DFT results

[r2SCAN+rVV10] ZnO with 25% cation-site Cd doping in the layered-hexagonal (h-BN-type) phase, layers held planar, Zn36Cd12O48 SQS supercell, one configuration, coherent with wurtzite (0001) at -3% biaxial strain: mean atomic charge of Zn from Bader analysis = 1.26 e, mean atomic charge of Cd from Bader analysis = 1.23 e, mean atomic charge of O from Bader analysis = -1.25 e